{"formula": "MgO", "sg": "Fm-3m", "case": "C on O's site", "xc": "r2SCAN with HSE06 band edges", "highest stable charge state [e]": 4, "lowest stable charge state [e]": -2}
{"formula": "2H-MoS2", "case": "Mo-site Er", "xc": "DD-RSH-CAM", "remark": "this method missed its lab check", "highest stable charge state [e]": 0.00}
{"formula": "FeSi-type RuSi", "sg": "P213", "case": "P on Si's site", "xc": "r2SCAN with HSE06 band edges", "remark": "a further charge may be stable; this method missed its lab check", "highest stable charge state [e]": 1, "lowest stable charge state [e]": 0.00}
{"formula": "t-ZrO2", "case": "Zr-site Mn", "xc": "HSE06", "remark": "a charge may not be stable; a further charge may be stable; this method missed its lab check", "highest stable charge state [e]": 3, "lowest stable charge state [e]": -2}
{"formula": "ordered Sc0.125Al0.875N", "sg": "No. 8", "case": "Sc-site P, chemically ordered alloy", "xc": "DD-RSH-CAM", "remark": "a further charge may be stable", "highest stable charge state [e]": 2, "lowest stable charge state [e]": 0.00}
{"formula": "α-quartz SiO2", "sg": "No. 154", "case": "interstitial Ag", "xc": "HSE06", "remark": "a lower state may be missing; a charge may not be stable; the carriers may be the host's own; this method missed its lab check", "highest stable charge state [e]": 2}
{"formula": "alpha-GaN", "case": "interstitial Ni", "xc": "DD-RSH-CAM", "remark": "a lower state may be missing; a further charge may be stable; this method missed its lab check", "highest stable charge state [e]": 2, "lowest stable charge state [e]": 0.00}
{"formula": "rhombohedral LaAlO3", "sg": "No. 167", "case": "Al-site Sn", "xc": "r2SCAN with HSE06 band edges", "remark": "a further charge may be stable; this method missed its lab check", "highest stable charge state [e]": 1, "lowest stable charge state [e]": 0.00}
{"formula": "HfSiO4", "sg": "I41/amd", "case": "Sb on Hf's site", "xc": "DD-RSH-CAM", "remark": "this method missed its lab check", "highest stable charge state [e]": 1, "lowest stable charge state [e]": -1}
{"formula": "3C-SiC", "sg": "F-43m", "case": "Ag on C's site", "xc": "HSE06", "remark": "a further charge may be stable", "highest stable charge state [e]": 3, "lowest stable charge state [e]": 0.00}
{"formula": "HfZrO4", "sg": "P-1", "case": "Ta on Zr's site, an ordered alloy", "xc": "DD-RSH-CAM", "remark": "this method missed its lab check", "highest stable charge state [e]": 1, "lowest stable charge state [e]": -1}
{"formula": "alpha-As2Te3", "case": "interstitial H", "xc": "HSE06", "remark": "a lower state may be missing; this method missed its lab check", "highest stable charge state [e]": 1, "lowest stable charge state [e]": -1}